Within transition-state theory on CCSD(T)//PBE0-D3(BJ), the gas-phase reaction TiCp(OMe)3 + H2 → TiCpH(OMe)2 + MeOH (remark: not checked against measurements) is found to have a log10 k_eff (s⁻¹) per molecule at 100 Pa co-reactant pressure and 200 °C of -13.1, a log10 k_eff (s⁻¹) per molecule at 100 Pa co-reactant pressure and 300 °C of -10.2 and a log10 k_eff (s⁻¹) per molecule at 100 Pa co-reactant pressure and 400 °C of -8.2.

Within r2SCAN, the tetragonal P42/nmc phase of ZrO2 in which silicon replaces 12.5% of the cations and fills consecutive cation planes normal to the polar phase's a axis one at a time (fully relaxed Zr28Si4O64 supercell) (remark: the same calculation in r2SCAN+rVV10 missed its lab check; the tetragonal cell is distorted, and is tetragonal only on average) is found to have a ΔE relative to the polar Pca2_1 phase of -61.3 meV per formula unit.

Sn on Si's site next to a vacancy of Si in diamond cubic Si (space group Fd-3m) (net spin 1 μB at charge -1 and 0 μB at charge -2) was studied in HISS (remark: it has rearranged away from the named sites; such values missed their lab check), where its Franck–Condon relaxation energy in charge state -1 after a vertical transition from charge state -2 equals 0.06 eV, its Huang–Rhys factor on the q = -1 potential energy surface, starting from the q = -2 structure equals 2.3, its effective harmonic phonon energy of the q = -1 potential energy curve in the -1/-2 configuration coordinate diagram equals 26 meV, its Franck–Condon relaxation energy in charge state -2 after a vertical transition from charge state -1 equals 0.06 eV, its Huang–Rhys factor on the q = -2 potential energy surface, starting from the q = -1 structure equals 2.3 and its effective harmonic phonon energy of the q = -2 potential energy curve in the -1/-2 configuration coordinate diagram equals 27 meV.

Within scalar-relativistic LDA, the C + Br system (two neutral atoms in free space) (lowest electronic state found, relative to the separated-atom limit) (remark: not checked against measurements) is found to have a pair potential V(r) at r = 0.4 Å of 870.5 eV, a pair potential V(r) at r = 0.45 Å of 625.3 eV, a pair potential V(r) at r = 0.5 Å of 459.7 eV, a pair potential V(r) at r = 0.6 Å of 264.8 eV, a pair potential V(r) at r = 0.7 Å of 162.6 eV and a pair potential V(r) at r = 0.8 Å of 100.9 eV.

The etch step *TiCl3 + HCl(g) → *TiCl3-Cl + H (on 1 O) (HCl splitting its H-Cl bond; once the site has reacted with 3 HCl) on bare anatase TiO2 (101) slab (1.16 nm² slab cell) was studied in HSE06-D3(BJ)//r²SCAN+rVV10 (remark: not checked against measurements; other bonds change too; the product isn't quite the equation's), where its reaction energy relative to the separated reactants equals -1.00 eV.

Within ωB97M-V//ωB97X-D3(BJ), the gas-phase DI channel e⁻ + TeOBr → 2e⁻ + TeBr⁺ + O (remark: not checked against measurements) is found to have a thermochemical onset at 0 K of 12.11 eV.

An In atom (bonded to 5 O and 1 H; to 6 O without the defect; 2.29 Å from the defect) at an O vacancy holding one H (charge +1; as H on metal; the missing O was bonded to 3 In and 1 Zn; nearest metals In at 1.9 Å, In at 2.2 Å, In at 2.3 Å, Ga at 3.5 Å and Zn at 3.5 Å) in amorphous In-Ga-Zn oxide (In:Ga:Zn = 2:1:1) was studied in LAK on r²SCAN geometries (remark: such values missed their lab check, which had only other elements; a learned potential made the glass; includes a lasting rearrangement of the glass), where its nuclear quadrupole interaction constant C_Q(¹¹⁵In) equals 278 MHz.

initially bare a-HfO2 with 0.8 HCl adsorbed per nm² (1.20 nm² slab cell) was studied in r²SCAN+rVV10 (remark: from a provisional projection; one patch of a glass that a learned potential made), where its mean H-O ICOHP for added H bonded to 1 O equals -9.27 eV and its mean hydrogen–oxygen bond order (ICOBI) for added hydrogen bound to 1 O equals 0.79.

Within PBE0-D3(BJ)//ωB97X-D3(BJ), the gas-phase dissociative ionization e⁻ + Ru(C6H6)(chd) → Ru(chd)⁺ + C6H6 + 2 e⁻ (chd: 1,3-cyclohexadiene) (remark: not checked against measurements) is found to have a thermochemical onset at 0 K of 9.07 eV.

Within r2SCAN, a Ga atom (bonded to 5 O; 3.10 Å from the defect) at interstitial H (charge -1; as H on metal; nearest metals Ga at 1.7 Å, In at 2.3 Å, Ga at 2.5 Å, In at 2.8 Å and In at 3.1 Å) in amorphous InGaO_x (In/Ga = 1/5) (remark: not checked against measurements; a learned potential made the glass; usually not the lowest form at this charge; without the cell's charged background, about 0.2 eV higher per unit of positive charge; with the core hole its sign may differ) is found to have an initial-state Ga 1s binding energy relative to the average for gallium in the defect-free film of -0.11 eV and an initial-state chemical shift of the Ga 1s XPS binding energy from the same atom's defect-free value of -0.25 eV.

the wet chemical oxidation of the Si-Si bond in silicon (cluster model SiH2(OH)-SiH(SiH3)2) by aqueous HO2⁻ (multistep oxidation in 1 M etchant with 3 extra explicit solvent waters) was studied in ωB97M-V/SMD//B3LYP-D4 (remark: this method missed its lab check), where its effective activation Gibbs energy at 25 °C (maximum rise above the lowest preceding minimum, reactants included) equals 28.8 kJ/mol, its log₁₀(k_TST/s⁻¹) per bond (25 °C, [etchant] = 1 M) equals 7.7 and its log_10 of the per-bond second-order Eyring rate constant (M⁻¹ s⁻¹) at 25 °C in the dilute limit equals 9.7.

an intact O2 molecule in the interstitial space of amorphous In–Ga–Zn oxide (In/Ga/Zn = 2/1/3) (at a site beside a void where it rests at charge 0 as a triplet O2 molecule, with O bonded to Zn at 2.32 Å, and O bonded to Zn at 2.35 Å, Fermi level at the conduction band minimum, against O2 gas) was studied in HSE06 (remark: a learned potential made the glass; not checked against measurements, and a related check on crystals missed; without dispersion; one site in one model; includes a lasting rearrangement of the glass), where its formation energy in charge state 0 equals 2.07 eV.